Calculated properties

1. Mg$_{4}$ZrAg (P4/mmm): PBEsol average volume per atom 20 Å³ per atom
2. Ca4BiTe2Br (I4/mmm): PBEsol average volume per atom 31 Å³ per atom
3. V$_{2}$Al (Fmmm): r2SCAN average volume per atom 14 Å³ per atom
4. TaWSe$_{3}$S (Pm), biaxial ε$_{∥}$ = -1.5%, (001) plane: rVV10 average volume per atom 21 Å³ per atom
5. ZnGa$_{2}$SeS$_{3}$ (Cm): r2SCAN average volume per atom 22 Å³ per atom
6. MgCd$_{2}$S$_{2}$Se (P1): LDA average volume per atom 19 Å³ per atom
7. Cs$_{2}$HfCl$_{4}$Br$_{2}$ (C2/m): r2SCAN average volume per atom 33 Å³ per atom
8. Zn$_{2}$Si (Fm$\bar{3}$m), biaxial ε$_{∥}$ = +1%, (001) plane: r2SCAN+D4 average volume per atom 17 Å³ per atom
9. β-ditantalum hydride: SOGGA average volume per atom 13 Å³ per atom
10. AlBP$_{2}$ (R3m), under 4 GPa pressure: WC average volume per atom 15 Å³ per atom
11. Cd$_{3}$Hg$_{2}$Se$_{5}$ (R3m), biaxial ε$_{∥}$ = -0.5%, (10$\bar{1}$0) plane: Stillinger-Weber (force field) average volume per atom 28 Å³ per atom
12. In$_{7}$As$_{2}$Sb$_{5}$ (R3m): PET-MAD-S 1.6 (machine-learned potential) average volume per atom 33 Å³ per atom